Computed values

Within PBE+D3, BeS2 (space group Cccm) (+4.5% biaxial strain in the (001) plane, other dimensions held) is found to have a computed smallest direct gap of 0.920 eV.
Ba2MnCrO6 (space group P4/mmm) was studied in CHGNet 0.3.0 (machine-learned potential) (remark: not the ground state), where its atomic volume equals 13.0 Å³ per atom.